DFT results

At the DFT-HSE06 level, orthorhombic ordered Cd0.6Zn0.4S0.8Te0.2 in Imm2 shows a calculated maximum bandgap in the neighbourhood of the Fermi energy of 1.265 eV and a calculated HOMO-LUMO gap of 1.265 eV.